Sb2TeS2 (#6) by r2SCAN+rVV10 => mass per unit volume 5.21 g/cm³, atomisation energy per atom 3.07 eV per atom
Cu3In (#139) by r2SCAN+rVV10 => mass per unit volume 9.31 g/cm³, signed distance to the hull of all other phases (positive above) 43 meV/atom, atomisation energy per atom 3.76 eV per atom, DOS at the Fermi level 0.26 per eV per atom
TlBr3 (#66) by r²SCAN => mass per unit volume 5.32 g/cm³, signed distance to the hull of all other phases (positive above) -29 meV/atom, atomisation energy per atom 2.11 eV per atom
W2IrB6 (#63) by r²SCAN => mass per unit volume 12.32 g/cm³, signed distance to the hull of all other phases (positive above) -13 meV/atom, atomisation energy per atom 7.03 eV per atom, DOS at the Fermi level 0.17 per eV per atom
RbAg2Au3 (#65) by r²SCAN => mass per unit volume 11.06 g/cm³, signed distance to the hull of all other phases (positive above) 38 meV/atom, atomisation energy per atom 2.95 eV per atom, DOS at the Fermi level 0.23 per eV per atom
ordered Ge0.5Si0.5 (#166) by r²SCAN => mass per unit volume 3.92 g/cm³, signed distance to the hull of all other phases (positive above) 9 meV/atom, atomisation energy per atom 4.26 eV per atom
Rb8YBi7O16 (#3), NM calculation by r²SCAN => mass per unit volume 6.07 g/cm³, atomisation energy per atom 3.84 eV per atom
Li2VO3 (#12) by r2SCAN+U => mass per unit volume 3.66 g/cm³, signed distance to the hull of all other phases (positive above) 30 meV/atom